Simulation summary

[GGA-PBEsol] wurtzite GaN with Mg on 12.5% of the cation sites and Si on 12.5% of the cation sites, stress-free, one quasi-random Ga36Mg6Si6N48 cell (remark: not checked against measurements): longitudinal acoustic velocity along c (open circuit) = 8.13 km/s
[DFT-LDA] wurtzite-type GaN, (0001) film, equibiaxial strain -2% (tensile positive) (remark: not checked against measurements): longitudinal acoustic velocity along c (open circuit) = 8.42 km/s
[DFT-LDA] wz-GaN:Mg,Hf with 16.7% Mg and 16.7% Hf as percentages of all cation sites, (0001) film, +2% epitaxial strain, one Ga32Mg8Hf8N48 SQS supercell (remark: not checked against measurements): longitudinal acoustic velocity along c (open circuit) = 6.21 km/s
[GGA-PBEsol] vacancy-compensated Be-doped wurtzite Al0.67Sc0.33N (Be on 12.5% of cation sites, vacancies on 4.17% of N sites), fully relaxed, single Al26Sc16Be6N46 SQS: longitudinal acoustic velocity along c (open circuit) = 8.15 km/s
[r²SCAN] Nd-doped wurtzite GaN with Nd on 25% of cation sites, fully relaxed, single Ga36Nd12N48 SQS (remark: not checked against measurements): longitudinal acoustic velocity along c (open circuit) = 6.41 km/s
[r²SCAN] wurtzite-type ZnO, (0001) film, equibiaxial strain +3% (tensile positive) (remark: not checked against measurements): longitudinal acoustic velocity along c (open circuit) = 5.89 km/s
[GGA-PBEsol] wz-AlN:Mg,Ta with 25% Mg and 12.5% Ta as percentages of all cation sites, (0001) film, -3% epitaxial strain, one Al30Mg12Ta6N48 SQS supercell (remark: not checked against measurements): longitudinal acoustic velocity along c (open circuit) = 8.25 km/s
[DFT-LDA] wurtzite Ga0.75Sc0.25N with Al on 25% of the cation sites, stress-free, one quasi-random Ga24Sc12Al12N48 cell (remark: not checked against measurements): longitudinal acoustic velocity along c (open circuit) = 7.73 km/s
[HSE] Gd-doped wurtzite GaN with Gd on 41.7% of cation sites, fully relaxed, single Ga28Gd20N48 SQS (remark: not checked against measurements): longitudinal acoustic velocity along c (open circuit) = 5.55 km/s
[GGA-PBEsol] wurtzite GaN with substitutional Be (8.33% of cations) and substitutional O (8.33% of anions), fully relaxed, single Ga44Be4N44O4 SQS (remark: not checked against measurements): longitudinal acoustic velocity along c (open circuit) = 8.00 km/s
[DFT-LDA] wz-AlN:Zn,Ti with 8.33% Zn and 8.33% Ti as percentages of all cation sites, fully relaxed, single Al40Zn4Ti4N48 SQS: longitudinal acoustic velocity along c (open circuit) = 9.82 km/s
[HSE] wz-GaN:Ca,Ti with 16.7% Ca and 16.7% Ti as percentages of all cation sites, fully relaxed, single Ga32Ca8Ti8N48 SQS (remark: not checked against measurements): longitudinal acoustic velocity along c (open circuit) = 7.08 km/s
[GGA-PBEsol] In-doped wurtzite AlN with In on 16.7% of cation sites, (0001) film, -3% epitaxial strain, one Al40In8N48 SQS supercell (remark: not checked against measurements): longitudinal acoustic velocity along c (open circuit) = 9.89 km/s
[GGA-PBEsol] wurtzite AlN with substitutional Zn (8.33% of cations) and substitutional O (8.33% of anions), fully relaxed, single Al44Zn4N44O4 SQS: longitudinal acoustic velocity along c (open circuit) = 10.28 km/s
[r²SCAN+rVV10] Yb-doped wurtzite GaN with Yb on 33.3% of cation sites, fully relaxed, single Ga32Yb16N48 SQS (remark: not checked against measurements): longitudinal acoustic velocity along c (open circuit) = 5.73 km/s
[DFT-LDA] Y-doped wurtzite GaN with Y on 8.33% of cation sites, (0001) film, -1% epitaxial strain, one Ga44Y4N48 SQS supercell (remark: not checked against measurements): longitudinal acoustic velocity along c (open circuit) = 7.63 km/s
[r²SCAN+rVV10] wurtzite-type Al0.75Sc0.25N containing Ti at 18.8% of cation sites and charge-balancing cation vacancies at 6.25% of cation sites, fully relaxed, single Al24Sc12Ti9N48 SQS: longitudinal acoustic velocity along c (open circuit) = 7.61 km/s
[r²SCAN] wz-AlN:In,Lu with 8.33% In and 8.33% Lu as percentages of all cation sites, fully relaxed, single Al40In4Lu4N48 SQS: longitudinal acoustic velocity along c (open circuit) = 8.88 km/s
[r²SCAN] Cr-doped wurtzite AlN with Cr on 16.7% of cation sites, fully relaxed, single Al40Cr8N48 SQS (remark: the gap is narrow, which makes responses unsure): longitudinal acoustic velocity along c (open circuit) = 9.35 km/s
[GGA-PBEsol] wz-AlN:Zn,Ti with 12.5% Zn and 12.5% Ti as percentages of all cation sites, fully relaxed, single Al36Zn6Ti6N48 SQS: longitudinal acoustic velocity along c (open circuit) = 9.11 km/s
[GGA-PBEsol] wz-ZnO:Li,Ga with 25% Li and 25% Ga as percentages of all cation sites, fully relaxed, single Zn24Li12Ga12O48 SQS (remark: not checked against measurements): longitudinal acoustic velocity along c (open circuit) = 6.09 km/s
[HSE] wz-GaN:Be,Hf with 12.5% Be and 12.5% Hf as percentages of all cation sites, fully relaxed, single Ga36Be6Hf6N48 SQS (remark: not checked against measurements): longitudinal acoustic velocity along c (open circuit) = 6.94 km/s
[HSE] wurtzite GaN with Mg on 8.33% of the cation sites and Hf on 8.33% of the cation sites, stress-free, one quasi-random Ga40Mg4Hf4N48 cell (remark: not checked against measurements): longitudinal acoustic velocity along c (open circuit) = 7.31 km/s
[r²SCAN+rVV10] wurtzite AlN with Mg on 4.17% of the cation sites and V on 2.08% of the cation sites, stress-free, one quasi-random Al45Mg2VN48 cell: longitudinal acoustic velocity along c (open circuit) = 10.86 km/s
[DFT-LDA] wz-GaN:Zn,Sn with 12.5% Zn and 12.5% Sn as percentages of all cation sites, fully relaxed, single Ga36Zn6Sn6N48 SQS (remark: not checked against measurements): longitudinal acoustic velocity along c (open circuit) = 7.55 km/s
[r²SCAN+rVV10] wz-GaN:Ca,Si with 12.5% Ca and 12.5% Si as percentages of all cation sites, fully relaxed, single Ga36Ca6Si6N48 SQS (remark: not checked against measurements): longitudinal acoustic velocity along c (open circuit) = 7.85 km/s
[DFT-LDA] wurtzite AlN with Ca on 16.7% of the cation sites and Ti on 16.7% of the cation sites, (0001) film at -1% biaxial strain, one quasi-random Al32Ca8Ti8N48 cell (remark: not checked against measurements): longitudinal acoustic velocity along c (open circuit) = 8.89 km/s
[r²SCAN+rVV10] wurtzite AlN with Zn on 16.7% of the cation sites and Ti on 16.7% of the cation sites, (0001) film at +2% biaxial strain, one quasi-random Al32Zn8Ti8N48 cell (remark: not checked against measurements): longitudinal acoustic velocity along c (open circuit) = 8.61 km/s
[GGA-PBEsol] wurtzite GaN with Mg on 8.33% of the cation sites and Sn on 8.33% of the cation sites, stress-free, one quasi-random Ga40Mg4Sn4N48 cell (remark: not checked against measurements): longitudinal acoustic velocity along c (open circuit) = 7.59 km/s
[r²SCAN+rVV10] wz-AlN:Mg,Ti with 8.33% Mg and 8.33% Ti as percentages of all cation sites, (0001) film, -3% epitaxial strain, one Al40Mg4Ti4N48 SQS supercell (remark: not checked against measurements): longitudinal acoustic velocity along c (open circuit) = 10.97 km/s
[r²SCAN] Gd-doped wurtzite AlN with Gd on 16.7% of cation sites, (0001) film, +3% epitaxial strain, one Al40Gd8N48 SQS supercell (remark: not checked against measurements): longitudinal acoustic velocity along c (open circuit) = 8.21 km/s
[DFT-LDA] Be-doped wurtzite ZnO with Be on 8.33% of cation sites, (0001) film, +2% epitaxial strain, one Zn44Be4O48 SQS supercell (remark: not checked against measurements): longitudinal acoustic velocity along c (open circuit) = 6.41 km/s